Task: estimate the r²SCAN+rVV10 result for o-Hf0.5Zr0.5O2 (Pca2₁, polar) ((111) layer, +1% biaxial strain, one quasi-random Hf16Zr16O64 structure, lowest polarization-inversion path found with no constraint on the path, 32 formula units) (remark: not checked against measurements).
Answer: polarization switching barrier 55.5 meV per formula unit